{"formula": "amorphous As34In6Se60", "xc": "r2SCAN+rVV10", "remark": "a learned potential made the glass", "density [g/cm³]": 4.562, "Young's modulus [GPa]": 16.6, "mean coordination": 2.61, "mean bond length [Å]": 2.487, "formation energy [eV/atom]": -0.106}
{"formula": "Ge23Si37Te40 glass", "xc": "r2SCAN with HSE06's shift", "remark": "a learned potential made the glass", "refractive index at 1550 nm": 3.935}
{"formula": "83.7SiO2-16.3P2O5 glass (mol%)", "xc": "r2SCAN with HSE06's shift", "remark": "a learned potential made the glass", "calculated Tauc gap [eV]": 7.75, "refractive index at 633 nm": 1.490}
{"formula": "Si0.74Mg0.26O0.781N0.639 glass", "xc": "r2SCAN", "remark": "a learned potential made the glass", "static dielectric constant": 7.99}
{"formula": "41ZnO-30SnO2-29SiO2 glass (mol%)", "xc": "r2SCAN+rVV10", "remark": "a learned potential made the glass", "density [g/cm³]": 4.910, "Young's modulus [GPa]": 96.0, "mean coordination of the cations": 4.67, "mean bond length [Å]": 1.922, "formation energy [eV/atom]": -2.08}
{"formula": "amorphous Si88La12 oxide", "xc": "r2SCAN", "remark": "a learned potential made the glass", "static dielectric constant": 6.30}
{"formula": "Si0.73B0.27O0.509N0.904 glass", "xc": "r2SCAN with HSE06's shift", "remark": "a learned potential made the glass", "calculated Tauc gap [eV]": 4.74, "refractive index at 633 nm": 1.801}
{"formula": "73.2ZrO2-9.3Al2O3-17.5BaO glass (mol%)", "xc": "r2SCAN", "remark": "a learned potential made the glass", "static dielectric constant": 19.4}